DFT results

With optB88-vdW//rev-vdW-DF2, we obtain for MoO2Br2 adsorbed on Si-terminated Mo3Si(110) precovered with 17.7 Si per nm² (1.35 nm² cell) (remark: the same calculation in rev-vdW-DF2 missed its lab check on clean surfaces; the surface itself rearranges; an adsorbed state may be short-lived; the search may have missed a lower arrangement of the layer) a chemisorption or physisorption energy (negative if bound) of -2.31 eV.

Calculations on H2 on N-precovered (13.9 nm⁻²) Al-terminated γ-TiAl(110) (in-plane cell area 1.37 nm²) with r2SCAN+rVV10//rev-vdW-DF2 (remark: the same calculation in rev-vdW-DF2 missed its lab check on clean surfaces; the surface itself rearranges; the layer rearranges into a lower form than its reference; an adsorbed state may be short-lived; the layer has a lower arrangement that the search missed; may include a further rebuilding of the surface; the slab's lower magnetic state isn't used) yield a chemisorption or physisorption energy (negative if bound) of -0.28 eV and a coverage-induced change in adsorption energy from the clean surface (positive if weaker) of -0.24 eV.

Calculations on CH3CH(CH3)OH* on PF3-precovered Ru(0001), 2.9 PF3 nm⁻² (in-plane cell area 1.02 nm²) with r2SCAN+rVV10//rev-vdW-DF2 (remark: the same calculation in rev-vdW-DF2 missed its lab check on clean surfaces) yield a chemisorption or physisorption energy (negative if bound) of -1.24 eV and a coverage-induced change in adsorption energy from the clean surface (positive if weaker) of -0.13 eV.

Calculations on MoOCl4/m-ZrO2(-111) (clean surface) (coverage 0.75 × 10¹⁴ cm⁻², molecular state) with RPA@PBEsol//r2SCAN+rVV10 (remark: not checked against measurements; partly dissociated, with a bond stretched by over 18%) yield an E_slab+ads − E_slab − E_ads,free of -2.91 eV.

Calculations on Al(CH3)F2 adsorbed on the Al/Ru termination of RuAl(110) with RPBE//rev-vdW-DF2 (remark: the same calculation in rev-vdW-DF2 missed its lab check) yield a chemisorption or physisorption energy (negative if bound) of -0.81 eV and a formation energy referenced to solid Al and gas-phase CH4, HF and H2 of -2.69 eV.

Calculations on HCl adsorbed on Si-terminated MnP-type RhSi(011) (axes b < a < c) precovered with 8.8 Cl per nm² (1.58 nm² cell) with r2SCAN+rVV10//rev-vdW-DF2 (remark: the same calculation in rev-vdW-DF2 missed its lab check on clean surfaces) yield a chemisorption or physisorption energy (negative if bound) of -0.29 eV.

With rev-vdW-DF2, we obtain for the SiCl4 adsorbate on the NiSi(111) slab with mixed Ni–Si termination and a pre-existing Cl adlayer of 6.9 atoms/nm² (in-plane cell area 1.16 nm²) (remark: this method missed its lab check on clean surfaces) a chemisorption or physisorption energy (negative if bound) of -0.37 eV and a coverage-induced change in adsorption energy from the clean surface (positive if weaker) of 0.04 eV.

With RPBE//rev-vdW-DF2, we obtain for HCHO adsorbed on Rh(111) precovered with 1.3 hfac per nm² (1.57 nm² cell, hfac: hexafluoroacetylacetonate) (remark: the same calculation in rev-vdW-DF2 missed its lab check on clean surfaces) a chemisorption or physisorption energy (negative if bound) of -0.33 eV.

Calculations on adsorbed SiHCl3 on clean GaN(10-10) (coverage 1.01 × 10¹⁴ cm⁻², molecular state) with RPBE-D3//r2SCAN+rVV10 (remark: not checked against measurements; at best metastable, as a reacted form is lower in r2SCAN+rVV10) yield an E_slab+ads − E_slab − E_ads,free of -0.58 eV.

With HSE06-D3//r2SCAN+rVV10, we obtain for Zr(NMe2)4 adsorbed on Si(111), with one Cl on each top Si atom (coverage 0.87 per nm², intact) (remark: not checked against measurements; the gap nearly closes, so it's sensitive to the cell and method) an E_slab+ads − E_slab − E_ads,free of -0.68 eV.

Calculations on CH3 adsorbed on Mo(321) precovered with 9.0 CO per nm² (1.11 nm² cell) with r2SCAN+rVV10//rev-vdW-DF2 (remark: the same calculation in rev-vdW-DF2 missed its lab check on clean surfaces; the layer has a lower arrangement that the search missed; the search may have missed a lower arrangement of the layer) yield a chemisorption or physisorption energy (negative if bound) of -2.15 eV.

With ωB97M-V//r2SCAN+rVV10, we obtain for AlMe2(OiPr) adsorbed on bare wurtzite ZnO(10-10) (coverage 0.75 × 10¹⁴ cm⁻², molecular state) (remark: not checked against measurements; counts from the monomer, though the vapour can be largely dimers) an E_slab+ads − E_slab − E_ads,free of -3.29 eV.

Calculations on SiH2I2(ads) on NbSi2(10-12) with Si termination and a precoverage of 13.7 Si/nm² (in-plane cell area 1.53 nm²) with RPBE//rev-vdW-DF2 (remark: the same calculation in rev-vdW-DF2 missed its lab check on clean surfaces; the layer has a lower arrangement that the search missed) yield a chemisorption or physisorption energy (negative if bound) of 0.29 eV.

With HSE06-D3//r2SCAN+rVV10, we obtain for BCl3 on vicinal-silanol-terminated α-quartz SiO2(10-10) (7.6 silanols per nm²) (coverage 0.76 × 10¹⁴ cm⁻², molecular state) (remark: the same calculation in r2SCAN+rVV10 missed its lab check) an E_slab+ads − E_slab − E_ads,free of -0.75 eV.

With RPBE//rev-vdW-DF2, we obtain for Cu(dmap)2 adsorbed on Al/Cu-terminated θ-CuAl2(101) (dmap: 1-dimethylamino-2-propoxide) (remark: the same calculation in rev-vdW-DF2 missed its lab check; a bond is so stretched that an adsorbate may be little more than its pieces; some starts fell apart, so it may be short-lived) a chemisorption or physisorption energy (negative if bound) of -2.34 eV and a ΔE_form, energy zero set by solid Cu and CH4, H2O, NH3 and H2 gases of 10.75 eV.

With vdW-DF2, we obtain for iPrOH adsorbed on bare Cu(100) (coverage 0.99 per nm², intact) (remark: the same calculation in r2SCAN+rVV10 missed its lab check) an E_slab+ads − E_slab − E_ads,free of -0.48 eV.

Calculations on Ti(NMe2)4 adsorbed on bare hexagonal La2O3(0001) (coverage 0.83 per nm², intact) with HSE06-D3//r2SCAN+rVV10 (remark: not checked against measurements) yield an E_slab+ads − E_slab − E_ads,free of -2.45 eV.

With r2SCAN+rVV10, we obtain for O2 adsorbate on fluorinated anatase TiO2(001), σ(terminal F) = 4.7 nm⁻² (coverage 0.78 × 10¹⁴ cm⁻², molecular state) (remark: not checked against measurements; the real surface's reconstruction is left out) an E_slab+ads − E_slab − E_ads,free of -0.17 eV.

Calculations on SiH2I2/Si0.5Ge0.5(100) with OH bonded to the dimer Si and H bonded to the dimer Ge, alternating from side to side along the row (coverage 0.82 × 10¹⁴ cm⁻², molecular state) with rev-vdW-DF2//r2SCAN+rVV10 (remark: not checked against measurements; one random arrangement of the alloy; at best metastable, as a reacted form is lower in r2SCAN+rVV10) yield an E_slab+ads − E_slab − E_ads,free of -0.52 eV.

With rev-vdW-DF2, we obtain for Al(C2H5)3 adsorbed on Al/Rh-terminated RhAl(110) precovered with 3.0 PF3 per nm² (1.01 nm² cell) (remark: this method missed its lab check on clean surfaces; a bond is so stretched that an adsorbate may be little more than its pieces; the layer rearranges into a higher form than its reference, and a lower one may exist; an adsorbed state may be short-lived; it may split as it lands) a chemisorption or physisorption energy (negative if bound) of -0.99 eV and a coverage-induced change in adsorption energy from the clean surface (positive if weaker) of 0.75 eV.

With RPBE//rev-vdW-DF2, we obtain for a SiHI3 surface species on C54-TiSi2(131) with Si and Ti in the outermost layer (axis lengths a < b < c) (remark: the same calculation in rev-vdW-DF2 missed its lab check; some starts fell apart, so it may be short-lived) a chemisorption or physisorption energy (negative if bound) of -1.27 eV and a formation energy taking HI(g), SiH4(g) and H2(g) as reference states of -3.07 eV.

Calculations on SiHCl3 adsorbed on Si-terminated TaSi2(10-12) precovered with 7.9 Cl per nm² (1.53 nm² cell) with r2SCAN+rVV10//rev-vdW-DF2 (remark: the same calculation in rev-vdW-DF2 missed its lab check on clean surfaces; the surface itself rearranges; the layer rearranges into a lower form than its reference; may include a further rebuilding of the surface) yield a chemisorption or physisorption energy (negative if bound) of -0.31 eV.

Calculations on Si2Cl6 on silicon-terminated CoSi2(111) with a pre-existing 1,4-diisopropyl-1,4-diazabutadiene (iPr-DAD) coverage of 0.7 per nm² (1.49 nm² cell, iPr-dad: 1,4-diisopropyl-1,4-diazabutadiene) with optB88-vdW//rev-vdW-DF2 (remark: the same calculation in rev-vdW-DF2 missed its lab check on clean surfaces) yield a chemisorption or physisorption energy (negative if bound) of -0.91 eV.

Calculations on CF2 adsorbed on bare GaP(110) (coverage 0.80 per nm², intact) with ωB97M-V//r2SCAN+rVV10 (remark: the same calculation in r2SCAN+rVV10 missed its lab check; a bond of the surface opens) yield an E_slab+ads − E_slab − E_ads,free of -1.21 eV.

Calculations on CH3 on Al/Ni-terminated NiAl(110) with 3.2 preadsorbed CH2CHCH2 per nm² (in-plane cell area 0.94 nm²) with optB88-vdW//rev-vdW-DF2 (remark: the same calculation in rev-vdW-DF2 missed its lab check on clean surfaces) yield a chemisorption or physisorption energy (negative if bound) of -1.66 eV and a coverage-induced change in adsorption energy from the clean surface (positive if weaker) of -0.07 eV.

Calculations on SiH2(NHtBu)2 adsorbed on fluorinated bixbyite In2O3(111), with 3.4 bridging F per nm² (coverage 0.56 per nm², intact) with RPBE-D3//r2SCAN+rVV10 (remark: not checked against measurements; at best metastable, as a reacted form is lower in r2SCAN+rVV10) yield an E_slab+ads − E_slab − E_ads,free of -1.41 eV.

Calculations on acetylacetone (enol) adsorbed on fluorinated α-Al2O3(1-102), with 8.2 terminal F and 8.2 bridging F per nm² (coverage 0.82 per nm², intact) with rev-vdW-DF2//r2SCAN+rVV10 (remark: not checked against measurements; the surface is metastable, as it has a lower form; a bond of the surface opens) yield an E_slab+ads − E_slab − E_ads,free of -2.35 eV.

With RPBE-D3//r2SCAN+rVV10, we obtain for HfCp(NMe2)3 adsorbed on fluorinated rutile SnO2(110), with 4.7 terminal F and 4.7 bridging F per nm² (coverage 0.78 × 10¹⁴ cm⁻², molecular state) (remark: not checked against measurements; the gap nearly closes, so it's sensitive to the cell and method; depends on the slab's thickness; at best metastable, as a reacted form is lower in r2SCAN+rVV10) an E_slab+ads − E_slab − E_ads,free of -2.02 eV.

With RPBE-D3//r2SCAN+rVV10, we obtain for iPrOH adsorbed on aminated monoclinic HfO2(001), with 3.8 bridging NH2 and 3.8 bridging OH per nm² (coverage 0.95 × 10¹⁴ cm⁻², molecular state) (remark: not checked against measurements; the surface is metastable, as it has a lower form) an E_slab+ads − E_slab − E_ads,free of -0.88 eV.

Calculations on ZnEt2 adsorbed on Ge(100)-(2×1), with one SH and one H on each dimer, and every SH on the same side of the row (coverage 0.78 per nm², intact) with ωB97M-V//r2SCAN+rVV10 (remark: not checked against measurements; at best metastable, as a reacted form is lower in r2SCAN+rVV10) yield an E_slab+ads − E_slab − E_ads,free of -0.64 eV.

Calculations on CH3OH on F-precovered Ir(211) (12.8 F/nm²) (in-plane cell area 1.09 nm²) with RPBE//rev-vdW-DF2 (remark: the same calculation in rev-vdW-DF2 missed its lab check on clean surfaces) yield a chemisorption or physisorption energy (negative if bound) of -1.02 eV and a coverage-induced change in adsorption energy from the clean surface (positive if weaker) of -0.75 eV.

With rev-vdW-DF2, we obtain for ZrCp(NMe2)3 adsorbed on W(110), with half a layer of O in threefold hollows (2×1) (coverage 0.88 × 10¹⁴ cm⁻², molecular state) (remark: not checked against measurements; at best metastable, as a reacted form is lower in r2SCAN+rVV10) an E_slab+ads − E_slab − E_ads,free of -1.46 eV.